## ZnBeSi2N4 (Pc, monoclinic), temperature: 300
Boltzmann equation in r2SCAN results
BTE-calculated mean phonon thermal conductivity κph at room temperature using the r²SCAN functional: 37.37 W m-1 K-1
lowest directional κL at room temperature (r2SCAN): 35.11 W m-1 K-1
ratio of the largest to the smallest principal lattice thermal conductivity at room temperature calculated with r2SCAN: 1.17
mean relative phonon linewidth at room temperature (r2SCAN): 0.4 %
off-diagonal share of the lattice thermal conductivity at room temperature from r2SCAN Boltzmann transport: 0.51 %